Task: estimate the r²SCAN result for an In atom (bonded to 5 O; to 6 O without the defect; 2.56 Å from the defect) at an O vacancy (charge +2; the missing O was bonded to 4 In; nearest metals In at 2.4 Å, In at 2.4 Å, In at 2.6 Å, In at 2.7 Å and In at 3.6 Å) in amorphous ternary oxide containing indium and zinc in a mole ratio of 5 to 1 (remark: such values missed their lab check, which had only other elements; a learned potential made the glass; the sign means little, as η is near 1).
Answer: ¹¹⁵In nuclear quadrupole coupling constant (C_Q) -208 MHz and electric field gradient asymmetry parameter 0.96

Task: estimate the HSE06 on r2SCAN geometries result for an In atom (bonded to 5 O; to 6 O without the defect; 2.48 Å from the defect) at an O vacancy holding one H (charge -1; as H on metal; the missing O was bonded to 3 In; nearest metals In at 1.7 Å, In at 2.3 Å, In at 2.5 Å, In at 3.0 Å and In at 3.0 Å) in amorphous ternary oxide containing indium and zinc in a mole ratio of 2 to 1 (remark: such values missed their lab check, which had only other elements; a learned potential made the glass; the structure isn't a minimum in HSE06; it may ionize in a larger cell; metals trap two of the electrons, and in HSE06 such forms are almost never as stable as charge +1).
Answer: ¹¹⁵In nuclear quadrupole coupling constant (C_Q) -320 MHz